DFT results

GFN1-xTB (tight binding) predicts that InGa3P4 [Pm-3m] (remark: doubtful: the cell and its end members may not have kept one structure) has an energy of mixing ΔE_mix (reference states: InP and GaP, both in space group Fm-3m) of -107.6 meV/atom.